According to optB88-vdW//r2SCAN+rVV10, the reaction Hf(NMe2)4 → Hf(NMe2)3* + NMe2* (Hf(NMe2)4 = tetrakis(dimethylamido)hafnium) at a full inhibitor layer of diethyl sulfide (bound by Et2S → C4H9S* + ½ H2; 2.7 per nm²), less one molecule per cell, on bare (111) face of copper (1.48 nm² supercell) (remark: not checked against measurements; an unconfirmed saddle; the inhibitors move aside, over an unknown barrier) has a saddle-point energy relative to the isolated reactants of 0.05 eV and a ΔE‡ (from the adsorbed state) of 1.24 eV.
At the RPBE//rev-vdW-DF2 level, Mo(CO)6 adsorbed on Si-terminated tetragonal MoSi2(112) precovered with 19.4 Mo per nm² (1.65 nm² cell) (remark: the same calculation in rev-vdW-DF2 missed its lab check on clean surfaces; an adsorbed state may be short-lived) shows an adsorption energy E_ads (negative = bound) of -2.45 eV.
According to r2SCAN + Boltzmann transport with a constant mean free path, Ti2GaN MAX phase (r2SCAN lattice parameters and atomic positions) (remark: not checked against measurements) has a three-axis-averaged transverse orbital Δρ/ρ(0) at Bℓ = 100 T nm (ℓ the mean free path) of 1.5 %, a three-axis-averaged transverse orbital Δρ/ρ(0) at Bℓ = 1000 T nm (ℓ the mean free path) of 38 %, an orbital Δρ_∥/ρ_0 averaged over three axes at Bℓ = 100 T·nm of 0.51 % and an orbital Δρ_∥/ρ_0 averaged over three axes at Bℓ = 1000 T·nm of 10 %.
According to HSE06 ΔSCF on r2SCAN geometries, an O atom (neighbours In at 2.06 Å (which has 6 O), In at 2.06 Å (6 O), In at 2.10 Å (6 O)) in amorphous form of In2O3 (quenched structure 3, no defects) (remark: not checked against measurements; a learned potential made the glass) has an O 1s core-level shift (CLS) from the mean O binding energy in the pristine film of -0.54 eV.